Ir2SbAsSe2 (P21, no. 4), -1.5% axial strain in the [001] direction; r²SCAN0; calculated band gap: 2.6 eV
ordered MgS0.25Se0.25Te0.5 (R3m, no. 160); HSE06; calculated band gap: 2.4 eV